Computed values

At the r2SCAN+rVV10 level, isolated Mn atom on free-standing monolayer h-BN with a four-atom hole (one N and its 3 neighbours) passivated by one H on each of its 6 rim atoms (at the transition state for passing through) shows a nearest-neighbour Mn–H distance of 2.14 Å.